4H-SiC [P63mc], As on Si's site next to interstitial F, in its lowest form at each charge
functional: HSE06
remark: the pair may not be bound; not checked against measurements
relaxation volume (charge +2, Fermi level at the valence band top): 12.0 Å³
relaxation volume (charge +2, Fermi level at the conduction band bottom): 12.7 Å³
slope of the formation energy with tensile biaxial strain in the (001) plane (charge +2, Fermi level at the valence band top): -182 meV/%
slope of the formation energy with tensile strain under uniaxial stress along [100] (charge +2, Fermi level at the valence band top, minimum over orientations): -73 meV/%
slope of the formation energy with tensile strain under uniaxial stress along [100] (charge +2, Fermi level at the valence band top, maximum over orientations): -70 meV/%

ordered Hf₀.₅Zr₀.₅O₂ [Pc], vacancy-C pair (Va_{O}–C_{O}), polar orthorhombic phase, Hf and Zr in alternate (001) planes, charge -2, on the O site with 2 Hf at 2.13 to 2.25 Å and 2 Zr at 2.13 to 2.26 Å and the O site with 2 Hf at 2.12 to 2.24 Å and 2 Zr at 2.15 to 2.26 Å, atom: C with 2 Zr at 2.09 to 2.10 Å, 2 Hf at 2.12 to 2.19 Å and 2 O at 2.65 to 2.70 Å, part of the defect
functional: PBEsol ΔSCF on r2SCAN geometries
remark: such values missed their lab check
core-level C 1s binding-energy shift (relative to C on O's site at charge -2): 0.09 eV